First-principles data

Sc5Cu5O13 [P1], Zn_Cu (site 5 of 5), 1 in 10 / HSE06 hybrid DFT (remark: doubtful: the cells may be in different spin or electronic states, so their differences needn't come from the stated change) / computed width of the largest electronic gap close to EF 0.875 eV / computed occupied-unoccupied gap 0.875 eV / total magnetization of the cell 3 μB / highest spin moment of any atom 0.692 μB